Computed values

We ran PBEsol on Ca1 Fe1 H6 Mg1 in F-43m (remark: doubtful) and found that its mh* (harmonic average over directions) is 7.905 m_e.

When MnAl2O4 spinel in Fd-3m is calculated with PBEsol+U, the me* is 0.37 m_e.